First-principles data

Within PBEsol ΔSCF on r2SCAN+rVV10 geometries, an Al atom (bonded to 2 C and Cl, and to O of the surface) of intact adsorbed AlMe2Cl on α-quartz SiO2(10-10) bearing 7.6 vicinal Si-OH per nm² (adsorbate coverage of 0.76 per nm²) (remark: not checked against measurements) is found to have an Al 2p3/2 BE shift from the vapor-phase Me2AlCl value for Al with bonds to 2 C and Cl of -1.45 eV. Within r2SCAN, an O atom (bonded to 1 In, 1 Ga and 2 Zn; 3.43 Å from the defect) at an O vacancy (charge 0; the missing O was bonded to 2 In and 1 Zn; nearest metals In at 1.7 Å, In at 2.2 Å, Zn at 2.4 Å, In at 3.0 Å and In at 3.1 Å) in amorphous indium gallium zinc oxide with an atomic ratio of In:Ga:Zn = 2:1:3 (remark: such values missed their lab check; a learned potential made the glass) is found to have a ¹⁷O quadrupolar coupling constant C_Q of 1.77 MHz and an asymmetry ηQ of the quadrupole coupling tensor of 0.40. the reaction Si2Cl6* → SiCl2SiCl3* + Cl* on Si-terminated Mo3Si(110) precovered with 3.0 CO per nm² (1.35 nm² cell) was studied in rev-vdW-DF2 (remark: this method missed its lab check on clean surfaces' barriers; DFT didn't follow the whole path), where its Ea from the adsorbed reactant equals 0.06 eV. The recoil ejection of GaCl from the surface of rearranged form of bare β-Ga2O3(010), then modified (O replaced by 2 Cl: 0.7 per nm²) (outward-normal kick to the whole GaCl group incl. shared ligands, 3 Ga-O and 1 Cl-Ga bonds to the surface, Ga 0.93 Å below the highest atom, 1.37 nm² cell, 0 K) was studied in r2SCAN+rVV10 on r2SCAN geometries (remark: not checked against measurements), where its energy cost of removing a neutral GaCl group with both fragment and surface held rigid equals 7.96 eV. Within RPBE + harmonic transition-state theory on rescaled rev-vdW-DF2 geometries and vibrations, B penetration into Cu(110) (1.8 × 10¹⁴ B atoms/cm², from the preferred adsorption site to the preferred site up to 2.15 Å below the surface) (remark: not checked against measurements; the saddle leads to a state with a displaced host atom) is found to have a log₁₀[k(200 °C)/s⁻¹] of 10.5, a log₁₀[k(300 °C)/s⁻¹] of 10.9 and a log₁₀[k(400 °C)/s⁻¹] of 11.2. A Ga atom (bonded to 5 O; 2.43 Å from the defect) at interstitial H (charge -1; as a hydroxyl; nearest metals Ga at 2.4 Å, In at 2.5 Å, In at 2.6 Å, Ga at 2.9 Å and In at 3.1 Å) in amorphous indium gallium zinc oxide with an atomic ratio of In:Ga:Zn = 3:1:1 was studied in HSE06 on r2SCAN geometries (remark: such values missed their lab check; a learned potential made the glass; it may ionize in a larger cell; metals trap two of the electrons, and in HSE06 such forms are almost never as stable as charge +1; includes a lasting rearrangement of the glass), where its ⁷¹Ga quadrupole coupling constant (C_Q) equals 13.8 MHz. the reaction SiH3CH3* → SiH2CH3* + H* on Si-terminated MnP-type RhSi(011) (axes b < a < c) precovered with 10.1 F per nm² (1.58 nm² cell) was studied in rev-vdW-DF2 (remark: this method missed its lab check on clean surfaces' barriers; the layer has a lower arrangement that the search missed; the surface itself rearranges; counts from the reactant's rearranged layer; may include a further rebuilding of the surface; the barrier may be too low, as DFT didn't follow the whole path; any barrier to entering the layer is left out), where its apparent activation barrier, referenced to the gas-phase reactant equals -0.61 eV. Within RPBE//rev-vdW-DF2, Si2H6_ad + F_ad → SiH3SiH2_ad + HF_ad on HfSi(210) (Si-terminated, b < c < a) (remark: not checked against measurements; an adsorbate has partly split) is found to have a reaction energy for separately adsorbed reactants and products of 1.15 eV. Sb incorporated on the Be sublattice in wurtzite BeO (P6_3mc) (+3 charge state, 1 × 10²⁰ defects per cm³, excluding phonon scattering by free carriers) was studied in r2SCAN + T-matrix and Boltzmann transport (remark: this method missed its lab check on dopants that give free carriers; its structure depends on the supercell's size), where its mode-averaged phonon scattering rate at 3 THz due solely to defect-induced mass disorder equals 26 ns⁻¹, its mode-averaged phonon scattering rate at 4 THz due solely to defect-induced mass disorder equals 430 ns⁻¹, its mode-averaged phonon scattering rate at 6 THz due solely to defect-induced mass disorder equals 130 ns⁻¹, its mode-averaged phonon scattering rate at 8 THz due solely to defect-induced mass disorder equals 56 ns⁻¹, its mode-averaged phonon scattering rate at 12 THz due solely to defect-induced mass disorder equals 48 ns⁻¹ and its mode-averaged phonon scattering rate at 16 THz due solely to defect-induced mass disorder equals 58 ns⁻¹. Within RPBE on r2SCAN+rVV10 geometries, the TiN/Al0.67Sc0.33N/TiN stack in short circuit ((0001)-oriented wurtzite film, Ti-terminated (111) electrodes) (8 cation planes thick, ordered alloy with zigzag chains of the rarer cation, rock-salt TiN strained to fit the film, single domain, with 1/3 F added for each outermost cation at its top interface, at the top electrode) (remark: the same calculation in r2SCAN+rVV10 missed its lab check; the electrode is strained by up to 5.6%; an interface reacted; a band edge is near the Fermi level in r2SCAN+rVV10, so carriers may spill into the film; includes any change in the interface's bonding) is found to have a change in electron Schottky barrier height on polarization reversal (P away from minus toward the electrode) of -0.93 eV. Within RPBE on rescaled r2SCAN geometries, a freestanding 0.66 nm (100) film of cubic TaN (Fm-3m) (3-layer slab) (remark: this method missed its lab check on elements' work functions) is found to have a WF of 3.25 eV. Within r2SCAN, the N vacancy at the perfect basal screw dislocation in GaN (P63mc) (Burgers vector 1/3⟨11-20⟩, line along ⟨11-20⟩, core structure: shuffle set, in the middle of a six-membered ring, one defect per 12.7 Å of line) (remark: this method missed its lab check in Si; the core shifts or is rebuilt, so it depends on the defects' spacing) is found to have a defect–dislocation binding energy at EF = EV + 0.16 eV, positive for attraction of 1.81 eV and a defect–dislocation binding energy at EF = EV + 2.15 eV, positive for attraction of 2.23 eV. An In atom (bonded to 4 O at 2.07 to 2.14 Å) in amorphous In-Zn oxide (In:Zn = 2:1) (defect-free, quenched sample 6) was studied in r2SCAN with semicore states (remark: such values missed their lab check, which had only other elements; a learned potential made the glass), where its ¹¹⁵In nuclear quadrupole coupling constant (C_Q) equals 199 MHz. Within RPBE//r2SCAN+rVV10, the reaction NH3(g) → N(surface) + 3/2 H2(g) on initially clean Mo(211) after adsorption of 4.1 N atoms per nm² (lateral cell area of 0.97 nm²) (remark: r2SCAN+rVV10 missed its lab check; a rebuilt layer, which a real surface needn't reach; r2SCAN+rVV10's magnetism here may be an artefact) is found to have a mean reaction energy between zero coverage and this coverage of -0.37 eV. Within HSE06 ΔSCF on r2SCAN+rVV10 geometries, an F atom (in F3S; bonded to S; F-S 1.59 Å) of reacted SF4 (split into F3S (on Ge) and F (on Si)) on dimerized (100) surface of Si0.5Ge0.5 with (2×1) periodicity and one hydrogen atom adsorbed on each dimer atom (adsorbate coverage of 0.82 per nm²) (remark: its lab check passed, but had no case like this; one random arrangement of the alloy; other products may be lower; less sure, as electrons probably drifted into a level that the hole pulls down) is found to have a BE(F 1s) relative to E_vac of the surface prior to adsorption (single-line experimental calibration) of 691.02 eV. Ir diffusion by exchange with a vacancy in orthorhombic MoN (Pnma) (on the Mo site, paired with a V_Mo, axes b < c < a) was studied in optB86b-vdW on r2SCAN geometries (remark: the same calculation in r2SCAN missed its lab check; the perfect host can distort, which makes this less sure), where its diffusion activation energy at constant vacancy concentration equals 2.48 eV. V2AlC (P63/mmc) (MAX-phase structure, in tension along [2-1-10], other stresses relaxed) was studied in r2SCAN (remark: not checked against measurements; run without spin, though a magnetic state lies lower at the highest stress; in r2SCAN an instability sets in before the peak), where its critical engineering strain εc at peak tensile stress equals 22.5 %. A surface Si atom (bonded to 4 Ni and Si, and to Ge of the adsorbate; level with the adsorbate-free surface's top heavy atom) beside intact adsorbed GeCl4 on bare NiSi(010), in the setting Pnma, whose b is the shortest axis (coverage 0.89 per nm²) was studied in r2SCAN ΔSCF on r2SCAN+rVV10 geometries (remark: its lab check passed, but had no case like this; the thin slab distorts; the surface is metastable, as it has a lower form; partly dissociated, with a bond stretched by over 18%; at best metastable, as a reacted form is lower), where its binding energy of the Si 2p3/2 photoemission line (zero at the Fermi level, calibrated using one measured line) equals 99.42 eV, its Si 2p3/2 relative binding energy (substrate line set to zero) equals -0.14 eV, its Si 2p3/2 CLS in the initial-state approximation, relative to the substrate peak equals -0.10 eV and its relaxation contribution to the Si 2p3/2 chemical shift with respect to the substrate peak equals -0.04 eV. a 6-atom Re cluster on bare C54-TiSi2(001) (most stable configuration found, no reaction with the surface) was studied in r2SCAN+rVV10 (remark: this method missed its lab check; rests on an intact structure that is metastable against reacting with the surface; the thin slab distorts; the surface is metastable, as it has a lower form), where its binding energy per atom relative to isolated adatoms (positive = bound) equals 0.81 eV, its adatom detachment energy (one atom, final state an isolated adatom) equals 0.51 eV, its energy per metal atom referenced to the bulk phase of the metal equals 1.54 eV, its mean adsorption energy per atom relative to free atoms (positive = exothermic) equals 6.42 eV, its energy to split into supported clusters of 4 and 2 atoms equals 0.42 eV and its energy to split into supported clusters of 3 and 3 atoms equals 1.97 eV. Within PBE0-D3(BJ)/SMD//B3LYP-D4 with no outer waters, the aqueous conversion of [Mn(C2H3O2)(H2O)5]²⁺ (octahedral, quintet, ligand bound by 1 carboxyl O) to [Mn(C2H4O2)(OH)(H2O)4]²⁺ (octahedral, quintet, ligand bound by 1 carboxyl O, protonated at carboxyl O) (balanced by liquid water; ligand, in any protonation state: acetate) (remark: not checked against measurements) is found to have a standard Gibbs energy change at 25 °C of -9.2 kJ mol⁻¹. Within r2SCAN+rVV10, the band of the symmetric Si-C stretch of CH3 bonded to Si (one mode per cell) at the reacting site after the step SiMe3(NMe2) → SiMe3* + NMe2* on clean (111) surface of rhodium (lateral cell size 1.0 nm²) (remark: not checked against measurements; the product may have lower forms) is found to have a surface-normal component of the infrared intensity per cell of 6.3 km/mol. Within PBEsol ΔSCF on r2SCAN+rVV10 geometries, a Si atom (bonded to F and 3 C) of intact adsorbed SiMe3F on Ir(111), with a quarter layer of O in fcc hollows (2×2) (coverage 0.98 per nm²) (remark: its lab check passed, but had no case like this; the hole is probably overscreened in this small cell) is found to have a binding energy of the Si 2p3/2 photoemission line (zero at the Fermi level, calibrated using one measured line) of 100.95 eV. Within RPBE on r2SCAN geometries, Re on Nb's site in NbSi2 (P6222) (rich limits set by the pure elements or spontaneous vacancies, ignoring other compounds) (remark: not checked against measurements) is found to have a dissolution energy of Re from bulk Re (Nb-rich) of 0.90 eV and a dissolution energy of Re from bulk Re (Si-rich) of -0.68 eV. The reaction GeH3Cl(g) → GeH3* + Cl* (dissociative adsorption) at two bonded surface atoms (bare Ge and bare Ge) on Ge(110) with H termination away from the reaction site (1.36 nm² slab cell) was studied in HSE06-D3(BJ)//r2SCAN+rVV10 with a ωB97M-V cluster correction (remark: not checked against measurements), where its E_ads of the unreacted molecule (negative = bound) equals -0.57 eV and its reaction energy relative to the separated reactants equals -2.12 eV. Within RPBE//rev-vdW-DF2, surface reaction Al(CH3O)(CH3)2* → Al(CH3)2* + CH3O* over Al-terminated D0_23-ZrAl3(110) is found to have an Ea from the adsorbed reactant of 0.61 eV and an apparent activation barrier, referenced to the gas-phase reactant of -0.35 eV. polar orthorhombic (Pca21) Hf0.5Zr0.5O2 with Ba on 6.25% of the cation sites and Nb on 12.5% of the cation sites (stress-free, one quasi-random Hf13Zr13Nb4Ba2O64 cell, single domain, axis 1 the long one and 3 along the polarization as counted from fluorite) was studied in PBEsol (remark: not checked against measurements), where its elastic modulus C44 equals 79 GPa, its elastic modulus C55 equals 73 GPa and its elastic modulus C66 equals 100 GPa. Hf on La's site next to a vacancy of O in hexagonal La2O3 (P-3m1) (charge -3, spin 1, on the O site with 4 La at a mean 2.39 Å, about Cs symmetry, nucleus: La with 6 O at 2.40 to 3.03 Å, 3.69 Å from the atom with the most spin, mean of 2 alike) was studied in PBEsol on HSE06 geometries (remark: the ground state is unsure), where its spin density integrated over the atom's Voronoi cell equals 0.294 electrons. Within RPBE//rev-vdW-DF2, the reaction PtCl2(CO)2* → PtCl2(CO)* + CO* on Si-terminated PtSi(011) (axes b < a < c) precovered with 3.8 CH3 per nm² (simulation cell of 1.58 nm² in the surface plane) (remark: only an estimate, as no saddle converged; further bonds break past the saddle) is found to have an apparent activation barrier, referenced to the gas-phase reactant of 0.34 eV. the reaction Al(iPr-amd)* → Al* + iPr-amd* on Al/Cu-terminated θ-CuAl2(101) (iPr-amd: N,N'-diisopropylacetamidinate) was studied in harmonic transition-state theory on optB88-vdW//rev-vdW-DF2 (remark: the same calculation in rev-vdW-DF2 missed its lab check on barriers; the saddle has no imaginary mode on a rigid slab; the surface itself rearranges), where its 200 °C forward rate constant, log10(k/s⁻¹) equals 6.2, its 300 °C forward rate constant, log10(k/s⁻¹) equals 7.2, its 400 °C forward rate constant, log10(k/s⁻¹) equals 7.9 and its common logarithm of the rate constant of the back reaction in s⁻¹ per site, at 300 °C and unit coverages equals 9.0. A defect pair of a H interstitial and Si incorporated on the Y sublattice in cubic Y2O3 (Ia-3) (charge 0, C3 symmetry, local vibrational mode: the highest of 4, mainly a stretch of Si-H) was studied in PBEsol at r2SCAN's lattice (remark: the structure may be metastable in r2SCAN), where its ω_harm equals 2248 cm-1. Within r2SCAN+rVV10//rev-vdW-DF2, SiH3SiH2SiH2 adsorbed on Co/Si-terminated CoSi(100) precovered with 4.3 PF3 per nm² (1.17 nm² cell) (remark: the same calculation in rev-vdW-DF2 missed its lab check on clean surfaces; an adsorbed state may be short-lived; the slab's lower magnetic state isn't used) is found to have a formation energy relative to SiH4(g) and H2(g) of -0.88 eV. Within r2SCAN, rutile GeO2 (P42/mnm) with F/(F+O) = 1.04% (7.5×10²⁰ cm⁻³) (neutral dopants on a regular lattice, r2SCAN cell of the dopant-free crystal, SOC off) (remark: the same calculation in HSE06 missed its lab check) is found to have a Moss–Burstein shift from rigid-band filling of the pure host to the same electron concentration of 1.048 eV, an optical effective mass of the undoped host in the rigid-band approximation at the same electron concentration of 0.412 m0 and an unscreened ħω_p (undoped host, rigid bands, same electron concentration) of 1.58 eV.